Ag2SrGe2 (I4/mmm, No. 139), DFT-r2SCAN optimised crystal structure
functional: r²SCAN
Sharvin conductance per unit area through the (001) plane: 0.550 ×10¹⁵ S/m²
Sharvin conductance per unit area through the (100) plane: 0.425 ×10¹⁵ S/m²
Sharvin conductance per unit area through the (110) plane: 0.430 ×10¹⁵ S/m²
Sharvin conductance per unit area through the (101) plane: 0.448 ×10¹⁵ S/m²
Sharvin conductance per unit area through the (111) plane: 0.437 ×10¹⁵ S/m²

rutile PtO2 (P42/mnm), r2SCAN structure
functional: r²SCAN + SOC
remark: it has a gap, or nearly one, in some functional, so may be no metal; the lattice has imaginary phonons at 295 K in one or more functionals
Sharvin conductance per unit area through the (001) plane: 0.139 ×10¹⁵ S/m²
Sharvin conductance per unit area through the (100) plane: 0.145 ×10¹⁵ S/m²
Sharvin conductance per unit area through the (110) plane: 0.144 ×10¹⁵ S/m²
Sharvin conductance per unit area through the (101) plane: 0.142 ×10¹⁵ S/m²
Sharvin conductance per unit area through the (111) plane: 0.144 ×10¹⁵ S/m²

Rh8Ca3B6 (Fmmm, No. 69), r2SCAN-relaxed structure, a < b < c
functional: HSE
Sharvin conductance per unit area through the (111) plane: 0.314 ×10¹⁵ S/m²

SrPd4B (Pnma), r2SCAN structure, axes b < a < c
functional: r²SCAN + SOC
Sharvin conductance per unit area through the (001) plane: 0.221 ×10¹⁵ S/m²
Sharvin conductance per unit area through the (100) plane: 0.405 ×10¹⁵ S/m²
Sharvin conductance per unit area through the (010) plane: 0.279 ×10¹⁵ S/m²
Sharvin conductance per unit area through the (110) plane: 0.337 ×10¹⁵ S/m²
Sharvin conductance per unit area through the (101) plane: 0.371 ×10¹⁵ S/m²
Sharvin conductance per unit area through the (011) plane: 0.273 ×10¹⁵ S/m²

SnNiLa (Pnma, No. 62), relaxed using the r2SCAN functional, b the shortest axis and a the longest
functional: GGA-PBEsol
Sharvin conductance per unit area through the (001) plane: 0.285 ×10¹⁵ S/m²
Sharvin conductance per unit area through the (100) plane: 0.381 ×10¹⁵ S/m²
Sharvin conductance per unit area through the (010) plane: 0.366 ×10¹⁵ S/m²
Sharvin conductance per unit area through the (110) plane: 0.356 ×10¹⁵ S/m²
Sharvin conductance per unit area through the (101) plane: 0.341 ×10¹⁵ S/m²
Sharvin conductance per unit area through the (011) plane: 0.337 ×10¹⁵ S/m²

Rh2LaB2C (I4/mmm, No. 139), DFT-r2SCAN optimised crystal structure
functional: HSE
Sharvin conductance per unit area through the (001) plane: 0.436 ×10¹⁵ S/m²
Sharvin conductance per unit area through the (100) plane: 0.544 ×10¹⁵ S/m²
Sharvin conductance per unit area through the (110) plane: 0.538 ×10¹⁵ S/m²
Sharvin conductance per unit area through the (101) plane: 0.525 ×10¹⁵ S/m²
Sharvin conductance per unit area through the (111) plane: 0.532 ×10¹⁵ S/m²

TlNa2 (C222_1, No. 20), crystal structure from r2SCAN, cell edges a, c, b in order of increasing length
functional: GGA-PBEsol
Sharvin conductance per unit area through the (001) plane: 0.0650 ×10¹⁵ S/m²
Sharvin conductance per unit area through the (100) plane: 0.0690 ×10¹⁵ S/m²
Sharvin conductance per unit area through the (010) plane: 0.0637 ×10¹⁵ S/m²
Sharvin conductance per unit area through the (110) plane: 0.0680 ×10¹⁵ S/m²
Sharvin conductance per unit area through the (101) plane: 0.0676 ×10¹⁵ S/m²
Sharvin conductance per unit area through the (011) plane: 0.0658 ×10¹⁵ S/m²

Mo2BC (molybdenum borocarbide) (Cmcm, No. 63), geometry optimized at the r²SCAN level, axis convention c < a < b
functional: HSE
remark: the lattice has imaginary phonons at 295 K in one or more functionals
Sharvin conductance per unit area through the (111) plane: 0.745 ×10¹⁵ S/m²

GaTi2C MAX phase, DFT-r2SCAN optimised crystal structure
functional: r²SCAN + SOC
Sharvin conductance per unit area through the (0001) plane: 0.184 ×10¹⁵ S/m²
Sharvin conductance per unit area through the (10-10) plane: 0.538 ×10¹⁵ S/m²
Sharvin conductance per unit area through the (11-20) plane: 0.514 ×10¹⁵ S/m²
Sharvin conductance per unit area through the (10-11) plane: 0.532 ×10¹⁵ S/m²

MoCo2B4 (Immm), r2SCAN structure, axes a < b < c
functional: r²SCAN
Sharvin conductance per unit area through the (001) plane: 0.393 ×10¹⁵ S/m²
Sharvin conductance per unit area through the (100) plane: 0.513 ×10¹⁵ S/m²
Sharvin conductance per unit area through the (010) plane: 0.598 ×10¹⁵ S/m²
Sharvin conductance per unit area through the (110) plane: 0.576 ×10¹⁵ S/m²
Sharvin conductance per unit area through the (101) plane: 0.510 ×10¹⁵ S/m²
Sharvin conductance per unit area through the (011) plane: 0.588 ×10¹⁵ S/m²

Pt9Sc5Si7 (P-6, No. 174), DFT-r2SCAN optimised crystal structure
functional: r²SCAN
Sharvin conductance per unit area through the (0001) plane: 0.148 ×10¹⁵ S/m²
Sharvin conductance per unit area through the (10-10) plane: 0.0861 ×10¹⁵ S/m²
Sharvin conductance per unit area through the (11-20) plane: 0.0864 ×10¹⁵ S/m²
Sharvin conductance per unit area through the (10-11) plane: 0.140 ×10¹⁵ S/m²

D024 Pt3Ti (P6_3/mmc, No. 194), DFT-r2SCAN optimised crystal structure
functional: HSE
Sharvin conductance per unit area through the (0001) plane: 0.0952 ×10¹⁵ S/m²
Sharvin conductance per unit area through the (10-10) plane: 0.0464 ×10¹⁵ S/m²
Sharvin conductance per unit area through the (11-20) plane: 0.0470 ×10¹⁵ S/m²
Sharvin conductance per unit area through the (10-11) plane: 0.0606 ×10¹⁵ S/m²

half-Heusler MgPdSb (F-43m), r2SCAN structure
functional: r²SCAN
Sharvin conductance per unit area through the (001) plane: 0.653 ×10¹⁵ S/m²
Sharvin conductance per unit area through the (110) plane: 0.641 ×10¹⁵ S/m²
Sharvin conductance per unit area through the (111) plane: 0.675 ×10¹⁵ S/m²

RhMgLa (Pnma, No. 62), r2SCAN-relaxed structure, b < a < c
functional: GGA-PBEsol
Sharvin conductance per unit area through the (111) plane: 0.317 ×10¹⁵ S/m²

LuCd2 (P6/mmm)
functional: r²SCAN + SOC
remark: not checked against measurements; the lattice has imaginary phonons at 295 K in one or more functionals
Sharvin conductance per unit area through the (0001) plane: 0.817 ×10¹⁵ S/m²
Sharvin conductance per unit area through the (10-10) plane: 0.585 ×10¹⁵ S/m²
Sharvin conductance per unit area through the (11-20) plane: 0.604 ×10¹⁵ S/m²
Sharvin conductance per unit area through the (10-11) plane: 0.791 ×10¹⁵ S/m²
orientation-averaged ballistic conductance per unit area: 0.706 ×10¹⁵ S/m²

YRu2Si2 (I4/mmm)
functional: HSE
remark: not checked against measurements
Sharvin conductance per unit area through the (001) plane: 0.648 ×10¹⁵ S/m²
Sharvin conductance per unit area through the (100) plane: 0.484 ×10¹⁵ S/m²
Sharvin conductance per unit area through the (110) plane: 0.461 ×10¹⁵ S/m²
Sharvin conductance per unit area through the (101) plane: 0.518 ×10¹⁵ S/m²
Sharvin conductance per unit area through the (111) plane: 0.468 ×10¹⁵ S/m²
orientation-averaged ballistic conductance per unit area: 0.537 ×10¹⁵ S/m²

Ni3Sb (Pmmn), r2SCAN structure, axes a < c < b
functional: HSE
Sharvin conductance per unit area through the (001) plane: 0.884 ×10¹⁵ S/m²
Sharvin conductance per unit area through the (100) plane: 0.985 ×10¹⁵ S/m²
Sharvin conductance per unit area through the (010) plane: 0.753 ×10¹⁵ S/m²
Sharvin conductance per unit area through the (110) plane: 0.938 ×10¹⁵ S/m²
Sharvin conductance per unit area through the (101) plane: 0.980 ×10¹⁵ S/m²
Sharvin conductance per unit area through the (011) plane: 0.809 ×10¹⁵ S/m²

Cu4KSb2 (R-3m, No. 166), DFT-r2SCAN optimised crystal structure
functional: LAK
Sharvin conductance per unit area through the (0001) plane: 0.0213 ×10¹⁵ S/m²
Sharvin conductance per unit area through the (10-10) plane: 0.423 ×10¹⁵ S/m²
Sharvin conductance per unit area through the (11-20) plane: 0.403 ×10¹⁵ S/m²
Sharvin conductance per unit area through the (10-11) plane: 0.419 ×10¹⁵ S/m²

CaCu5-type Cu5La
functional: RPBE
remark: not checked against measurements
Sharvin conductance per unit area through the (0001) plane: 0.897 ×10¹⁵ S/m²
Sharvin conductance per unit area through the (10-10) plane: 0.558 ×10¹⁵ S/m²
Sharvin conductance per unit area through the (11-20) plane: 0.572 ×10¹⁵ S/m²
Sharvin conductance per unit area through the (10-11) plane: 0.817 ×10¹⁵ S/m²
orientation-averaged ballistic conductance per unit area: 0.717 ×10¹⁵ S/m²

Y11Ni4In9 (Cmmm), r2SCAN structure, axes c < a < b
functional: GGA-PBEsol
Sharvin conductance per unit area through the (001) plane: 0.383 ×10¹⁵ S/m²
Sharvin conductance per unit area through the (100) plane: 0.193 ×10¹⁵ S/m²
Sharvin conductance per unit area through the (010) plane: 0.168 ×10¹⁵ S/m²
Sharvin conductance per unit area through the (110) plane: 0.188 ×10¹⁵ S/m²
Sharvin conductance per unit area through the (101) plane: 0.378 ×10¹⁵ S/m²
Sharvin conductance per unit area through the (011) plane: 0.381 ×10¹⁵ S/m²

Pt2CdZn (P4/mmm)
functional: TASK
remark: not checked against measurements
Sharvin conductance per unit area through the (001) plane: 0.727 ×10¹⁵ S/m²
Sharvin conductance per unit area through the (100) plane: 0.643 ×10¹⁵ S/m²
Sharvin conductance per unit area through the (110) plane: 0.584 ×10¹⁵ S/m²
Sharvin conductance per unit area through the (101) plane: 0.628 ×10¹⁵ S/m²
Sharvin conductance per unit area through the (111) plane: 0.604 ×10¹⁵ S/m²
orientation-averaged ballistic conductance per unit area: 0.643 ×10¹⁵ S/m²

NbAu2 (P6/mmm)
functional: r²SCAN
remark: not checked against measurements; the lattice has imaginary phonons at 295 K in one or more functionals
Sharvin conductance per unit area through the (0001) plane: 0.611 ×10¹⁵ S/m²
Sharvin conductance per unit area through the (10-10) plane: 0.260 ×10¹⁵ S/m²
Sharvin conductance per unit area through the (11-20) plane: 0.265 ×10¹⁵ S/m²
Sharvin conductance per unit area through the (10-11) plane: 0.554 ×10¹⁵ S/m²
orientation-averaged ballistic conductance per unit area: 0.431 ×10¹⁵ S/m²

NbSiAs (P4/nmm, No. 129), DFT-r2SCAN optimised crystal structure
functional: r²SCAN + SOC
Sharvin conductance per unit area through the (001) plane: 0.118 ×10¹⁵ S/m²
Sharvin conductance per unit area through the (100) plane: 0.145 ×10¹⁵ S/m²
Sharvin conductance per unit area through the (110) plane: 0.147 ×10¹⁵ S/m²
Sharvin conductance per unit area through the (101) plane: 0.145 ×10¹⁵ S/m²
Sharvin conductance per unit area through the (111) plane: 0.145 ×10¹⁵ S/m²

ReAl6 (Cmcm, No. 63), r2SCAN-relaxed structure, b < a < c
functional: r²SCAN + SOC
Sharvin conductance per unit area through the (111) plane: 0.254 ×10¹⁵ S/m²